- bare (110) face of molybdenum, Mo(CO)6 adsorbed on a full inhibitor layer of CF3COOH (bound by CF3COOH → C2OF3* + O* + ½ H2; 3.9 per nm²), in-plane cell area 1.54 nm²: optB88-vdW//r2SCAN+rVV10 (remark: not checked against measurements) adsorption energy for molecular (undissociated) adsorption, negative if favorable -0.75 eV
- Cu₂O(100) slab with 5.6 bridge-bonded OH per nm² (native Cu oxide model), tetrakis(dimethylamido)hafnium adsorbed on a full inhibitor layer of butylphosphonic acid (bound by BuPO3H2 + OH* → PC4H10O3* + H2O; 5.6 per nm²), in-plane cell area 1.43 nm²: optB88-vdW//r2SCAN+rVV10 (remark: not checked against measurements) adsorption energy for molecular (undissociated) adsorption, negative if favorable -0.75 eV
- bare TiN(100), tricarbonyl(trimethylenemethane)ruthenium adsorbed on a full inhibitor layer of hexanethiol (bound by HexSH → C6H13S* + ½ H2; 5.6 per nm²), 1.78 nm² cell: r2SCAN+rVV10 (remark: not checked against measurements; its electronic state is in doubt) adsorption energy for molecular (undissociated) adsorption, negative if favorable -0.30 eV
- bare Ru(0001), tetrakis(dimethylamido)hafnium adsorbed on a full inhibitor layer of diethyl sulfide (bound by Et2S → C2H5S* + C2H5*; 2.5 per nm²), less one molecule per cell,, 1.57 nm² cell: rev-vdW-DF2//r2SCAN+rVV10 (remark: not checked against measurements) adsorption energy for molecular (undissociated) adsorption, negative if favorable -1.02 eV
- amorphous SiO2 with 4.1 OH per nm², RuO4 adsorbed on a full inhibitor layer of butyl(dimethylamino)dimethylsilane (bound by SiMe2(nBu)(NMe2) + H* → SiC6H15* + C2H7N; 2.1 per nm²), 1.45 nm² cell: r2SCAN+rVV10 (remark: not checked against measurements; one patch of a glass that a learned potential made; the slab has a lower form) adsorption energy for molecular (undissociated) adsorption, negative if favorable -0.60 eV
- amorphous Al₂O₃ with 7.2×10¹⁴ OH/cm², GaCl3 adsorbed on a full inhibitor layer of (dimethylamino)trimethylsilane (bound by SiMe3(NMe2) + H* → SiC3H9* + C2H7N; 2.7 per nm²), less one molecule per cell,, in-plane cell area 1.11 nm²: ωB97M-V//r2SCAN+rVV10 (remark: not checked against measurements; one patch of a glass that a learned potential made; the slab has a lower form) adsorption energy for molecular (undissociated) adsorption, negative if favorable -2.22 eV
- bare (111) face of copper, AlCl3 adsorbed, in-plane cell area 0.88 nm²: r2SCAN+rVV10 adsorption energy for molecular (undissociated) adsorption, negative if favorable -1.62 eV
- bare (110) face of tungsten, methoxo(methyl)bis(methylcyclopentadienyl)hafnium adsorbed on a full inhibitor layer of bis(dimethylamino)dimethylsilane (bound by SiMe2(NMe2)2 → SiC4H12N* + C2H6N*; 1.3 per nm²), in-plane cell area 1.48 nm²: optB88-vdW//r2SCAN+rVV10 (remark: not checked against measurements) adsorption energy for molecular (undissociated) adsorption, negative if favorable -0.97 eV
- amorphous HfO₂ with 6.7×10¹⁴ OH/cm², HfCl4 adsorbed on a full inhibitor layer of hexanethiol (bound by HexSH + OH* → C6H13S* + H2O; 4.2 per nm²), less one molecule per cell,, in-plane cell area 1.19 nm²: optB88-vdW//r2SCAN+rVV10 (remark: not checked against measurements; includes a rearrangement of the surface; one patch of a glass that a learned potential made) adsorption energy for molecular (undissociated) adsorption, negative if favorable -1.81 eV
- amorphous Si3N4 with 4.3 NH2 and 4.3 NH per nm², tricarbonyl(trimethylenemethane)ruthenium adsorbed on a full inhibitor layer of trichloro(propyl)silane (bound by Si(nPr)Cl3 + H* → SiC3H7Cl2* + HCl; 2.6 per nm²), 1.16 nm² cell: HSE06-D3(BJ)//r2SCAN+rVV10 (remark: not checked against measurements; one patch of a glass that a learned potential made; the slab has a lower form) adsorption energy for molecular (undissociated) adsorption, negative if favorable -0.64 eV
- hydroxylated monoclinic ZrO₂(-111) with 4.5 bridging OH nm⁻², HfCl4 adsorbed on a full inhibitor layer of ethanol (bound by EtOH + OH* → C2H5O* + H2O; 4.5 per nm²), less one molecule per cell,, in-plane cell area 1.33 nm²: optB88-vdW//r2SCAN+rVV10 (remark: not checked against measurements; includes a rearrangement of the surface) adsorption energy for molecular (undissociated) adsorption, negative if favorable -2.62 eV